{"formula": "initially bare GaN(10-10), after replacing 1.0 N per nm² by 3 Cl each", "case": "removal of one surface atom as GaCl3(g), 0.99 nm² cell", "xc": "HSE06//r2SCAN+rVV10", "remark": "not checked against measurements; an upper bound", "ΔE_removal at the most favorable site found, with any ligands drawn from the surface [eV]": 4.93}
{"formula": "clean NiAl(110) slab", "case": "N atom (in N2; bonded to N) of reacted N2O (split into N2 (on Ni) and O (on Al and Ni)), θ = 1.08 nm⁻²", "xc": "r2SCAN on r2SCAN+rVV10 geometries", "remark": "other products may be lower", "Bader charge on N in the ground state [e]": 0.33, "final-state partial charge on N from Bader analysis, including the charge of the core hole [e]": -0.65, "Bader electrons gained by the adsorbate upon core-hole creation (overestimates the charge transfer)": 1.01}
{"formula": "reaction Al(C2H5)2* + CuCl* → Al(C2H5)2Cl* + Cu* on the Al-terminated θ-CuAl2(001) surface", "xc": "rev-vdW-DF2", "remark": "this method puts whole depositions too far uphill; the surface itself rearranges", "ΔEr (each adsorbed species calculated separately) [eV]": -0.30}
{"formula": "dissociation of [VOCl(H2O)4]⁺ into [VOCl(OH)(H2O)2], H2O and H⁺ in water", "xc": "r2SCAN-D4/SMD//B3LYP-D4 with no outer waters and a literature proton hydration energy", "remark": "the same calculation in ωB97M-V/SMD missed its lab check; the method's mean absolute error on like measurements is 4.0 log units", "pKa (25 °C)": 0.4}
{"formula": "amorphous HfO2 film surface with an areal OH density of 6.7/nm²", "case": "reaction [C4H9O3P]H* + MoO2Cl2 → [C4H9O3P]MoO2Cl* + HCl at a full inhibitor layer of butylphosphonic acid (bound by BuPO3H2 + OH* → PC4H10O3* + H2O; 3.3 per nm²), in-plane cell area 1.19 nm², pressure of the gas 10 Pa", "xc": "transition-state theory on r2SCAN+rVV10", "remark": "not checked against measurements; an unconfirmed saddle; one patch of a glass that a learned potential made; the separated products may be too high; with estimated vibrations", "log₁₀ of the net reaction rate per surface site (s⁻¹) at 250 °C, side reactions ignored": -0.8, "log₁₀ of the net reaction rate per surface site (s⁻¹) at 400 °C, side reactions ignored": -0.8, "log₁₀ of the net reaction rate per surface site (s⁻¹) at 550 °C, side reactions ignored": -0.7}
{"formula": "TiAl3", "sg": "I4/mmm", "case": "Ga on Ti's site, rich limits set by the pure elements or spontaneous vacancies, ignoring other compounds", "xc": "RPBE on r2SCAN geometries", "remark": "not checked against measurements", "solution energy of Ga under Ti-rich conditions, relative to bulk Ga [eV]": 2.31, "solution energy of Ga under Al-rich conditions, relative to bulk Ga [eV]": 0.75}
{"formula": "gaseous BMe2(hmds)", "case": "hmds: bis(trimethylsilyl)amido", "xc": "PBE0-D3(BJ)", "dipole moment μ [D]": 0.54, "energy of the highest occupied molecular orbital [eV]": -7.02, "calculated E_LUMO − E_HOMO [eV]": 6.72, "ZPE [kJ/mol]": 809.5, "standard molar entropy at 298 K [J/(mol K)]": 585, "harmonic wavenumber of the most intense infrared absorption [cm^-1]": 1334}
{"formula": "O-site F dopant in amorphous InGaZnO (In/Ga/Zn = 4/2/3)", "case": "fourfold O site in the pristine host with Zn at 2.08 Å and In at 2.11, 2.18 and 2.21 Å, EF = EC, ½F2 and ½O2 as references", "xc": "DD-PBE0", "remark": "a learned potential made the glass; not checked against measurements; one site in one model", "energy of formation for charge state +1 [eV]": -0.76, "energy of formation for charge state -1 [eV]": 0.44}
{"formula": "tetragonal Al4Ca", "sg": "I4/mmm, tetragonal", "case": "off-stoichiometric, +0.2 at.% Al", "xc": "r2SCAN + dilute-defect thermodynamics", "remark": "this method missed its lab check on diffusion in compounds", "c-axis effective activation energy for diffusion mediated by Al vacancies at 300 °C, E_f + Em [eV]": 1.20, "Q_eff ∥ c (300 °C, Ca antisite-vacancy pair, formation + migration) [eV]": 5.65, "Ea,eff for Al_i-mediated diffusion along [001] at 300 °C (formation + migration) [eV]": 2.60}
{"formula": "CsCl-type YCd", "xc": "RPBE", "lattice constant a [angstrom]": 3.797, "observed": "a = 3.719 Å (CsCl type, 298 K)"}
{"formula": "clean (110) surface of AlAs", "case": "reaction Al(CH3)3(g) → Al(CH3)2* + CH3* (dissociative adsorption; Al(CH3)2 goes to the As atom and CH3 to the Al atom) at two bonded surface atoms (bare Al and bare As), surface cell area 1.36 nm²", "xc": "rev-vdW-DF2//r2SCAN+rVV10", "remark": "not checked against measurements", "precursor-state adsorption energy before reaction (negative = bound) [eV]": -1.28, "reaction energy relative to the separated reactants [eV]": -1.39}
{"formula": "the reaction CoCp2* + H* → Co(Cp)* + CpH* on Co/Si-terminated CoSi(100)", "xc": "r2SCAN+rVV10//rev-vdW-DF2", "remark": "the same calculation in rev-vdW-DF2 missed its lab check; the energy of spin polarization is rev-vdW-DF2's; may be too high, as its change with spin is borrowed; the path may rise further; only an estimate, as no saddle converged; the slab's lower magnetic state isn't used", "activation barrier with respect to the separately adsorbed reactants [eV]": 1.83}